DFT results

| Formula | Symmetry | Case | Theory | Remark | Result |
|---|---|---|---|---|---|
| K2NaInI4 | P2/m | neutral I-on-In antisite, 32-atom cell | DD-RSH-CAM | doubtful | computed widest gap near the Fermi level 2.647 eV |
| BaBi3 | Pm-3m | (311) surface plane, 4.6 Å thick | HSE06 hybrid DFT | doubtful: it includes the strain energy of another functional's geometry | surface energy 0.35 J/m² |
| Zr6AlO | R-3 | (11-20) surface, 8.4 Å film | DFT (PBEsol) | - | work function 3.62 eV |
| SrTiNiAs2 | I-4m2 | (100) surface plane, 5.9 Å thick | HSE06 hybrid DFT | - | density of states within about 0.2 eV of the Fermi level 0.101 states/eV per atom; largest spin moment on one atom 0.855 μB |
| Ca2SiO4 | C2/c | (001) surface plane, 8.9 Å thick | DFT (PBEsol) | - | electron affinity 2.50 eV |
| MgRh4ZnGa2 | P4/mmm | - | EV93 | - | density of states within about 0.4 eV of the Fermi level 0.308 states/eV per atom |
| ZrNb2CrC4 | R3m | - | PET-OMat-S (machine-learned potential) | - | shear modulus (Hill average) 149.6 GPa; Young's modulus (Hill average) 373.5 GPa; elastic constant C11 441.0 GPa; elastic constant C12 150.1 GPa; elastic constant C13 163.0 GPa; elastic constant C33 397.2 GPa |
| Ta8Au | I4/mmm | (110) surface, 6.8 Å film | HSE06 hybrid DFT | doubtful: it includes the strain energy of another functional's geometry | surface energy 3.14 J/m² |
| GdNiAl | P-62m | (10-10) surface plane, 5.9 Å thick | HSE06 hybrid DFT | - | net magnetic moment 2.45 μB per atom |
| Sr2SnO4 | P42/ncm | Cr_Sn, on 1 of 4 sublattice sites | PBEsol+U | - | net spin moment of the cell 1.997 μB; largest spin moment on one atom 2.061 μB |
| Ba4GeBr4 | C2/m | (001) surface plane, 10.0 Å thick | HSE06 hybrid DFT | - | electron affinity 2.19 eV |
| CuCdGaS3 | Cm | - | PET-OMat-S (machine-learned potential) | - | bulk modulus 65 GPa |
| Fe2CoNi | R3m | (11-20) surface plane, 6.2 Å thick | HISS | doubtful: the cells may differ in a second way, such as a distortion that only some of them made, so their differences needn't come from the stated change | density of states within about 0.2 eV of the Fermi level 0.172 states/eV per atom; spin polarisation near the Fermi level 43.14 % |
| CsCo2Se2 | I4/mmm | Br_Se, on 1 of 10 sublattice sites | DFT (PBEsol) | - | substitution energy 0.91 eV |
| ScCo4Sb2 | P42/mnm | (100) surface plane, 3.6 Å thick | HSEsol | - | density of states within about 0.2 eV of the Fermi level 0.327 states/eV per atom; spin polarisation near the Fermi level -34.64 %; largest spin moment on one atom 2.112 μB |
| Hf2Zr2Nb3N7 | C2/m | (100) surface plane, 9.9 Å thick | r2SCAN+SOC | doubtful | density of states within about 0.2 eV of the Fermi level 0.448 states/eV per atom |
| SiSO | I212121 | - | vdW-DF3-opt2 | doubtful: the cell and its end members may not have kept one structure | energy of mixing from SiS2 and SiO2 in the I-42d structure 95.66 meV/atom |
| Ta2Nb4C3N3 | P-3m1 | V_Nb^{0} (site 1 of 2), 48 atoms per supercell | HSE06 hybrid DFT | - | density of states within about 0.4 eV of the Fermi level 0.237 states/eV per atom |
| YSiO | R-3m | (11-20) surface, 7.5 Å film | HISS | - | ionization potential 3.87 eV |
| CuI2Cl | P21/m | - | r2SCAN meta-GGA | - | computed band gap 0.67 eV |
| TlFeBr3 | Pnma | (010) surface, 3.8 Å film | r2SCAN meta-GGA | - | net magnetic moment 0.80 μB per atom |
| ordered W0.5Mo0.5Pd2 | P4/mmm | - | DFT (PBEsol) | - | elastic constant C33 350.5 GPa; elastic constant C44 126.9 GPa; Poisson's ratio (Hill average) 0.307; longitudinal speed of sound in a polycrystal 5.335 km/s; transverse speed of sound in a polycrystal 2.815 km/s; elastic Debye temperature 382.6 K |
| NaMoF6 | Fm-3m | (001) surface plane, 12.5 Å thick | SCAN+rVV10 | doubtful: it includes the strain energy of another functional's geometry | surface energy 0.04 J/m² |
| InGa2N2As | P3m1 | (11-20) surface plane, 3.6 Å thick | r2SCAN meta-GGA | - | mean distance to the nearest neighbour 1.970 Å; distance between the film's outermost nuclei 3.085 Å; shortest distance between two atoms 1.841 Å |
| CoSb2-type RhP2 | - | (100) surface plane, 15.8 Å thick | optB88-vdW | doubtful: it includes the strain energy of another functional's geometry | surface energy 1.28 J/m² |
| Ti2FeCoSb2 | R3m | neutral Sb-on-Co antisite, 24-atom cell, from the pure elements | r2SCAN meta-GGA | - | formation energy 3.69 eV |
| Pt4Zn3Al | C2/m | In_Zn (next to 4 Al and 8 Pt), on 1 of 12 sublattice sites | DFT (PBEsol) | - | lattice constant a 5.673 Å; lattice constant b 5.673 Å; lattice constant c 7.629 Å; mean distance from the doped site to its 12 nearest neighbours 2.770 Å; change in volume per atom 1.615 % |
| MgGeSb2 | P3m1 | (11-20) surface plane, 8.9 Å thick | WC | doubtful: the gap is so narrow that the bands may be crossed or inverted | computed band gap 0.09 eV |
| MgTiAu4 | Cmmm | (010) surface plane, 8.6 Å thick | MACE-MPA-0 (machine-learned potential) | - | surface energy 1.09 J/m² |
| RuZnSn4 | I4/mcm | neutral Sn vacancy, 24-atom cell, from the pure elements | HSE06 hybrid DFT | doubtful: it includes the strain energy of another functional's geometry | formation energy 0.95 eV |
| Mo4S2Se3Te3 | P1 | I_Te (site 2 of 3), on 1 of 6 sublattice sites | rVV10 | doubtful: it relaxed to a cell whose proportions differ from the given one's by over 8% | substitution energy 0.45 eV |
| CuSiAsS | R3m | (11-20) surface plane, 3.8 Å thick | r2SCAN meta-GGA | - | mean distance to the nearest neighbour 2.171 Å; distance between the film's outermost nuclei 2.463 Å; shortest distance between two atoms 2.104 Å |